DFT results

We ran rVV10 on OsO₄ (osmium(VIII) oxide) (I4̄2m) (at 4 GPa) (remark: without LO-TO splitting) and found that its top optical phonon is 974 cm-1.
We ran HSE06 hybrid DFT on Sr₂Bi₂S₇ (Imma) and found that its computed band gap is 0.00 eV.
We ran HSE06 hybrid DFT on LaYV₂O₈ (I4̄) and found that its highest zone-centre vibration of the computed cell is 876.9 cm⁻¹ and its energy of mixing from YVO4 and LaVO4 in the I41/a structure is 13.06 meV/atom.
We ran HSE03+SOC on Ra₂YMoO₆ (Fm3̄m) (+1.5% biaxial strain in the (001) plane, other dimensions held) and found that its density of states within about 0.2 eV of the Fermi level is 0.378 states/eV per atom and its mean in-plane stress, positive in tension is 4.809 GPa.
When CsKTe (P4₂/mmc) is calculated with HSE06 hybrid DFT, the density is 3.084 g/cm³, the mean distance to the nearest neighbour is 3.742 Å, the lattice constant a is 6.120 Å, the lattice constant c is 8.614 Å and the mean distance from the Te site to its 8 nearest neighbours is 3.742 Å.
When Hf₂Au₃Rh (P4mm) is calculated with r2SCAN meta-GGA, the resistivity times mean free path, ρλ (along c) is 48.75 10⁻¹⁶ Ω m².
When Sn3PtS6Se2 (P3m1) (+1.2% uniaxial strain along [11-20]) is calculated with vdW-DF-cx, the computed band gap is 0.18 eV.
We ran PET-OMat-S (machine-learned potential) on Mg₃ZnCd (Imm2) (at 1.5 GPa) (remark: without LO-TO splitting) and found that its top optical phonon is 282 cm-1.
When Mg₂HfO₄ (C2/m) (-2.25% biaxial strain in the (100) plane, other dimensions held) is calculated with TASK, the computed smallest direct gap is 5.949 eV.
When Sc₃Rh₂Zn (P4/mmm) is calculated with DFT (PBEsol), the lowest optical phonon at the zone centre (negative if imaginary) is 94.29 cm⁻¹.
We ran r2SCAN meta-GGA on CsK2Rb2F5 (C2/m) (-1% uniaxial strain along [001]) and found that its static permittivity is 6.7.
When ZrWCoSi₂ (I4̄m2) is calculated with HSE06 hybrid DFT, the computed band gap is 0.00 eV.